DFT results

PBEsol run on TiIrRuAl6 in P4mm finished: formation energy = -0.40 eV atom⁻¹
r²SCAN+SOC run on Cs2LiAlCl6 in P-3m1 (remark: doubtful: it includes the strain energy of another functional's geometry) finished: formation energy = -2.11 eV atom⁻¹
PBEsol+D3(BJ) run on NaTlTe2 in P-4m2 finished: formation energy = -0.22 eV atom⁻¹
r²SCAN+SOC run on TaV3CN in Cm (remark: doubtful: it includes the strain energy of another functional's geometry) finished: formation energy = -0.80 eV atom⁻¹
HSE06 run on Zn2C3 in C2/m finished: formation energy = 0.60 eV atom⁻¹
SevenNet-0 (machine-learned potential) run on TiInSeS in R3m finished: formation energy = -0.96 eV atom⁻¹
rev-vdW-DF2 run on TiSi3C4 in R3m (remark: doubtful: it includes the strain energy of another functional's geometry) finished: formation energy = -0.24 eV atom⁻¹
r²SCAN+D3(BJ) run on MgCdZn2Se4 in I-42m (remark: doubtful: it includes the strain energy of another functional's geometry) finished: formation energy = -0.95 eV atom⁻¹
RPA@r²SCAN run on TiGeO4 in Cmmm finished: formation energy = -2.52 eV atom⁻¹
SG4 run on Hf3Ru2Cu in P4/mmm finished: formation energy = -0.55 eV atom⁻¹
LDA run on GaAlBAs3 in Imm2 (remark: doubtful: it includes the strain energy of another functional's geometry) finished: formation energy = -0.09 eV atom⁻¹
LDA run on TiC in P-6m2 finished: formation energy = -0.27 eV atom⁻¹; vs observed: TiC (Fm-3m): formation enthalpy = -0.95618 eV/atom (298.15 K)
r2SCAN run on HfZr2VN4 in P3m1 finished: formation energy = -1.59 eV atom⁻¹
PBEsol run on GeIn2S2Te2 in R3m (remark: doubtful: it includes the strain energy of another functional's geometry) finished: formation energy = -0.29 eV atom⁻¹
PET-OMat-S+D3(BJ) (machine-learned potential) run on In3GaAlSb5 in Cm finished: formation energy = -0.04 eV atom⁻¹
r2SCAN run on HgPb3S2Se2 in Pmm2 finished: formation energy = -0.51 eV atom⁻¹
SCAN+rVV10 run on Ag2SnGeBr6 in R3 (remark: doubtful: it includes the strain energy of another functional's geometry) finished: formation energy = -0.70 eV atom⁻¹
LDA run on TiBrCl2 in P1 finished: formation energy = -2.03 eV atom⁻¹
PBEsol run on Cd2HgMg2S5 in R3m finished: formation energy = -0.86 eV atom⁻¹
r2SCAN run on Ag2CaPbCl6 in R3 finished: formation energy = -1.48 eV atom⁻¹
BEEF-vdW run on Y2CuZnP2O2 in P-4m2 finished: formation energy = -1.82 eV atom⁻¹
r2SCAN run on PtNi5 in P4/mmm finished: formation energy = 0.00 eV atom⁻¹
OFR2 run on CoSi2 in I4/mcm finished: formation energy = -0.30 eV atom⁻¹; vs observed: CoSi2 (Fm-3m): formation enthalpy = -102.9 kJ/mol
PET-OMat-S (machine-learned potential) run on Sc2IrCu in Fm-3m finished: formation energy = -0.70 eV atom⁻¹
MACE-MPA-0 (machine-learned potential) run on MgGaPO in Pca21 finished: formation energy = -1.39 eV atom⁻¹
r2SCAN run on Fe2CoPtNi2 in P4mm finished: formation energy = -0.07 eV atom⁻¹
AM05 run on MoWPt10 in C2/m (remark: doubtful: it includes the strain energy of another functional's geometry) finished: formation energy = -0.21 eV atom⁻¹
PBEsol run on PdZrF6 in R-3 finished: formation energy = -2.62 eV atom⁻¹
r2SCAN run on MnRu2Bi in Fm-3m finished: formation energy = 0.13 eV atom⁻¹
vdW-DF3-opt1 run on Zr2SnS6 in C2/m finished: formation energy = -1.29 eV atom⁻¹
PBEsol run on YCr2Ga2C in P4/mmm finished: formation energy = -0.37 eV atom⁻¹
MACE-MPA-0 (machine-learned potential) run on TiRu2Ge in Fm-3m finished: formation energy = -0.70 eV atom⁻¹